Experiment gives MgH2 (P42/mnm) a density of 1.45 g/cm³ and a cohesive energy of 658.3 kJ/mol (298 K). At the r2SCAN+rVV10 level, magnesium hydride (space group Pbca) shows a mass density of 1.64 g/cc, an E_compound − E_competing phases of 42 meV per atom and an E_coh of 2.40 eV atom⁻¹. According to DFT-r2SCAN, Mo2IrB2 (space group Pnnm) has a mass density of 12.04 g/cc, an E_compound − E_competing phases of 43 meV per atom, an E_coh of 6.56 eV atom⁻¹ and a total DOS at the Fermi energy of 0.47 per eV per atom. Measurements on Ba2GeS4 (Pnma) find a density of 4.15 g/cm³ (orthorhombic). According to DFT-r2SCAN, Ba2GeS4 (space group Pnma) has a mass density of 4.10 g/cc, an E_compound − E_competing phases of 18 meV per atom and an E_coh of 4.52 eV atom⁻¹. Experiment gives La3CuSiSe7 (P63) a density of 5.836 g/cm³ (hexagonal, calculated from X-ray cell). At the DFT-r2SCAN level, La3CuSiSe7 (space group P63) shows a mass density of 5.72 g/cc, an E_compound − E_competing phases of -58 meV per atom and an E_coh of 4.87 eV atom⁻¹. According to r2SCAN+U, SrV2O5 (space group Pmmn) has a mass density of 4.19 g/cc and an E_compound − E_competing phases of -1 meV per atom. According to DFT-r2SCAN, Sr3Ta4O12 (space group Im-3) has a mass density of 7.68 g/cc, an E_compound − E_competing phases of 26 meV per atom, an E_coh of 6.98 eV atom⁻¹ and a total DOS at the Fermi energy of 0.18 per eV per atom. At the DFT-r2SCAN level, Sr8BeMn3Ge8O4S24 (space group I-4) shows a mass density of 3.42 g/cc, an E_compound − E_competing phases of 19 meV per atom and an E_coh of 4.41 eV atom⁻¹. At the r2SCAN+rVV10 level, MgBe2Se3 (space group Cc) shows a mass density of 3.91 g/cc, an E_compound − E_competing phases of 53 meV per atom and an E_coh of 4.01 eV atom⁻¹.